{"formula": "YVO3(001)", "sg": "Pnma", "case": "slab thickness = 10.4 Å", "xc": "HSE06", "maximum site-projected spin moment [μB]": 1.634}
{"formula": "TaCoNi(100)", "sg": "I4mm", "case": "slab thickness = 4.7 Å", "xc": "MVS", "remark": "doubtful", "work function [eV]": 4.34}
{"formula": "MnAl6", "sg": "Cmcm", "case": "In substituting for Mn, 1 in 4", "xc": "PBEsol", "DOS near EF (about ±0.4 eV) [states/eV per atom]": 0.418}
{"formula": "BaCuSF", "case": "(100) film, about 8 Å thick, with Br for the outermost F", "xc": "r2SCAN", "calculated electronic band gap [eV]": 1.80}